Calculated properties

hybrid DFT (HSE06) predicts that a neutral S vacancy in Co2AuS4 (I41/amd) (28-atom cell, from the pure elements) (remark: doubtful: it includes the strain energy of another functional's geometry) has a ΔE_f of 1.66 eV.
HSE06+D3(BJ) predicts that F substituting for S (next to 1 Mo and 2 Nb) in NbMo2ReS8 (Pmm2) (1 in 16) has a density of states within about 0.4 eV of the Fermi energy of 0.172 states/eV per atom.
DFT-PBEsol predicts that a (11-20)-oriented surface of Ga2Pd2ScY (P-3m1, trigonal) (6.6 Å thick layer) has a surface energy of 1.68 J/m².
vdW-DF2 predicts that a (11-20)-oriented surface of ordered Cd0.8Zn0.2S0.2Te0.8 (R3m, rhombohedral) (6.6 Å thick layer) (remark: doubtful: it includes the strain energy of another functional's geometry) has a surface energy of 0.27 J/m².
HLE17 predicts that a Zr_Mg⁰ center (next to 5 Au, 4 Mg and 4 Zr) in Au2ZrMg3 (Pmc21, orthorhombic) (24-site supercell) has a density of states within about 0.4 eV of the Fermi energy of 0.616 states/eV per atom.
v2-sregTM gives Ca3Pt2Au (Cmmm) a density of states within about 0.2 eV of the Fermi energy of 0.295 states/eV per atom.
DFT (LDA) predicts that AlScGe (P4/nmm, tetragonal) (remark: doubtful: it includes the strain energy of another functional's geometry) has a formation energy of -0.58 eV/atom.
hybrid DFT (HSE06) gives a V_Ir⁰ center in CuIr2Ta (I4/mmm, tetragonal) (32-atom supercell, elemental reference states) (remark: doubtful: it includes the strain energy of another functional's geometry) a ΔE_f of 2.91 eV.
DFT-PBEsol predicts that a (11-20)-oriented surface of SmKS2 (R-3m, rhombohedral) (4.1 Å thick layer) has a total magnetic moment per atom of 1.25 μ_B/atom.
HISS+SOC gives the (010) surface of Li2Ba2ZrS5 (C2/m) (6.0 Å film) a calculated minimum direct energy gap of 1.695 eV.
optPBE-vdW predicts that the (100) surface of InGa2As2Sb (I-4m2) (4.2 Å film) has a calculated band gap of 0.79 eV.
hybrid DFT (HSE06) predicts that Rh3Mg2Si (Cmmm, orthorhombic) has a density of states within about 0.4 eV of the Fermi energy of 0.190 states/eV per atom.
DFT (r2SCAN) gives a Ti_Hf center in NbHf2C3 (P-3m1, trigonal) (substituted fraction x = 1/8) a substitutional energy of 0.48 eV.
DFT-PBEsol gives a (110)-oriented surface of GaCa5 (P4/mmm, tetragonal) (7.9 Å thick layer) a workfunction of 2.92 eV.
optB88-vdW predicts that a (001)-oriented surface of PdFeSb4 (P21/c, monoclinic) (6.4 Å thick layer) (remark: doubtful: it includes the strain energy of another functional's geometry) has a surface energy of 0.75 J/m².
MS0 predicts that a V_B⁰ center (5-fold site) in CsB3H8 (Cmcm, orthorhombic) (72-site supercell) has a calculated largest eigenvalue gap in the neighborhood of the Fermi level of 2.382 eV and a calculated E_LUMO − E_HOMO of 1.544 eV.